According to DFT (r2SCAN), the point defect Si_Ga (3-fold site) in Ba4SrInGa5 (space group No. 187) (1 out of 20) has a density of states within about 0.4 eV of the Fermi level of 0.559 states/eV per atom.
At the SG4 level, Be2SiCN4 (space group No. 82) shows a volume of 7.2 Å³ per atom.